DFT results

Cd3Hg2Zn3S8 in P3m1, neutral Zn-on-Hg antisite (site 2 of 2), 48-atom cell | Hartree-Fock | calculated largest E_g near the Fermi energy: 8.098 eV | calculated E_gap (HOMO-LUMO): 8.098 eV
monoclinic NiCoHf2Si2Ge2 in Pm | r2SCAN | electronic DOS in a window of about ±0.4 eV centered on the Fermi energy: 0.386 states/eV per atom | mixing enthalpy with respect to Pm Hf2CoNiSi4 and Pm Hf2CoNiGe4: 12.56 meV atom⁻¹
cubic InZnScMg in F-43m, silver incorporated on the magnesium sublattice, 1/8 substitution | HSE06 | substitutional energy: 0.01 eV
BaBF5 in Pmn21, Si substituting for B, 1 in 4 | PBEsol0 | calculated largest E_g near the Fermi energy: 4.733 eV | calculated E_gap (HOMO-LUMO): 3.877 eV | net μ_spin per cell: 1 Bohr magnetons | largest local spin magnetic moment μ_spin: 0.303 Bohr magnetons